| formula | space group | functional | remark | result |
|---|---|---|---|---|
| KCoFeF$_7$ | Imma | r2SCAN+U | - | maximum atomic magnetic moment μ$_{max}$ 3.92 Bohr magnetons; magnetization 0.08 T; E(lowest non-FM order) − E(FM) -96 meV per magnetic atom |
| Fe6GaSn | Fm-3m | DFT-PBE | - | maximum atomic magnetic moment μ$_{max}$ 2.34 Bohr magnetons; magnetization 1.52 T; magnitude of the spin polarisation of the Fermi-level density of states 58 %; E(lowest non-FM order) − E(FM) 142 meV per magnetic atom |
| Zr$_6$H$_7$ | R3m | DFT-r2SCAN | - | maximum atomic magnetic moment μ$_{max}$ 0.09 Bohr magnetons; magnetization 0.07 T |
| Cu$_3$CrF$_{12}$ | P2$_1$/c | r2SCAN+U | - | maximum atomic magnetic moment μ$_{max}$ 2.11 Bohr magnetons; magnetization 0.00 T |
| La$_2$Mn$_2$I | P6$_3$/mmc | DFT-PBE | - | maximum atomic magnetic moment μ$_{max}$ 1.82 Bohr magnetons; magnetization 0.00 T; magnitude of the spin polarisation of the Fermi-level density of states 0.0 %; E(lowest non-FM order) − E(FM) -38 meV per magnetic atom |
| BaNi$_2$F$_7$ | R-3m | r2SCAN+U | the magnetic order is undecided | maximum atomic magnetic moment μ$_{max}$ 1.74 Bohr magnetons; magnetization 0.25 T; E(lowest non-FM order) − E(FM) 0.0 meV per magnetic atom |
| KCrTi$_3$O$_8$ | Cm | DFT-r2SCAN | - | maximum atomic magnetic moment μ$_{max}$ 2.34 Bohr magnetons; magnetization 0.00 T; E(lowest non-FM order) − E(FM) -4 meV per magnetic atom |
| CrRuAs | Pnma | DFT-PBE | - | maximum atomic magnetic moment μ$_{max}$ 2.79 Bohr magnetons; magnetization 0.00 T; magnitude of the spin polarisation of the Fermi-level density of states 0.0 %; E(lowest non-FM order) − E(FM) -180 meV per magnetic atom |
| MnVI5 | P-1 | r2SCAN+U+rVV10 | - | maximum atomic magnetic moment μ$_{max}$ 4.59 Bohr magnetons; magnetization 0.34 T; E(lowest non-FM order) − E(FM) 1 meV per magnetic atom |
| FeAsO$_4$ | P2$_1$/c | r2SCAN+U | - | maximum atomic magnetic moment μ$_{max}$ 3.88 Bohr magnetons; magnetization 0.00 T; E(lowest non-FM order) − E(FM) -33 meV per magnetic atom |
| NaCr$_2$O$_4$ | C2/m | DFT-PBE | - | maximum atomic magnetic moment μ$_{max}$ 1.95 Bohr magnetons; magnetization 0.00 T; magnitude of the spin polarisation of the Fermi-level density of states 0.0 %; E(lowest non-FM order) − E(FM) -20 meV per magnetic atom |
| U$_7$Sn$_2$B$_{10}$ | P-3m1 | DFT-PBE | - | maximum atomic magnetic moment μ$_{max}$ 1.70 Bohr magnetons; magnetization 0.08 T; magnitude of the spin polarisation of the Fermi-level density of states 11 %; E(lowest non-FM order) − E(FM) 0.0 meV per magnetic atom |